Calculated properties

Hf$_{3}$NbC$_{4}$ [Cmmm] was studied in GGA-PBEsol, where its DOS near E$_{F}$ (about ±0.2 eV) equals 0.218 states/eV per atom, its shear modulus (VRH average) equals 205.9 GPa, its Young's modulus (Voigt–Reuss–Hill average) equals 491.8 GPa, its polycrystalline Poisson's ratio ν (Hill average) equals 0.194, its v$_{L}$ (polycrystal) equals 6.776 km s⁻¹ and its polycrystalline transverse sound velocity equals 4.174 km s⁻¹.

TiTaInC [P63mc] (on the lattice of TiVInC) was studied in LAK, where its DOS near E$_{F}$ (about ±0.2 eV) equals 0.323 states/eV per atom.

Within r²SCAN, FeSi$_{2}$ [P4/mmm] (uniaxial [001] strain of -2%) is found to have a DOS near E$_{F}$ (about ±0.2 eV) of 0.378 states/eV per atom, an average Fermi velocity of 2.534 10⁵ m/s, an E$_{strained}$ − E$_{unstrained}$ of 7.165 meV atom⁻¹ and a uniaxial tensile stress (negative in compression) of -9.463 GPa.

Within rVV10, LaZn$_{2}$Ge$_{2}$ [C2/m] is found to have a DOS near E$_{F}$ (about ±0.2 eV) of 0.399 states/eV per atom.

Within HSE06, CdSn2As2 [R-3m] (+1.5% shear strain between [11-20] and [1-100]) is found to have a DOS near E$_{F}$ (about ±0.2 eV) of 0.259 states/eV per atom, an E$_{strained}$ − E$_{unstrained}$ of 0.495 meV atom⁻¹ and a shear component of the stress tensor of 0.420 GPa.

CsCl-type TiCu was studied in GGA-PBEsol (remark: doubtful: a missing or small moment may come from starting with too little spin, or none), where its DOS near E$_{F}$ (about ±0.2 eV) equals 1.856 states/eV per atom and its average Fermi velocity equals 2.005 10⁵ m/s.

AlAgCu$_{2}$ [P2/m] (constrained to the NiAgCu$_{2}$ lattice) was studied in BLYP, where its DOS near E$_{F}$ (about ±0.2 eV) equals 0.284 states/eV per atom and its average Fermi velocity equals 9.388 10⁵ m/s.

Ba-I ((001) in-plane biaxial strain of -1.5%) was studied in GGA-PBEsol, where its DOS near E$_{F}$ (about ±0.2 eV) equals 1.286 states/eV per atom, its average Fermi velocity equals 3.807 10⁵ m/s, its direction-averaged ω$_{p}$ equals 3.050 eV, its in-plane Drude plasma frequency equals 3.027 eV, its intraband plasma frequency ω$_{p}$ (E ∥ c) equals 3.095 eV and its direction-averaged resistivity scaling figure of merit (ρ$_{0λ}$) equals 22.60 10⁻¹⁶ Ω m².

Within r²SCAN, Au$_{2}$InCuSb$_{2}$ [R3m] is found to have a DOS near E$_{F}$ (about ±0.2 eV) of 0.431 states/eV per atom.

Within AM05, Ni$_{5}$AgSn$_{2}$ [Amm2] is found to have a DOS near E$_{F}$ (about ±0.2 eV) of 0.619 states/eV per atom.

ordered YAgZn$_{0.5}$Hg$_{0.5}$Ga$_{2}$ [C222] was studied in r²SCAN, where its DOS near E$_{F}$ (about ±0.2 eV) equals 0.317 states/eV per atom.

ScZr$_{3}$Ge$_{2}$ [P$\bar{4}$m2] was studied in AM05, where its DOS near E$_{F}$ (about ±0.2 eV) equals 0.813 states/eV per atom.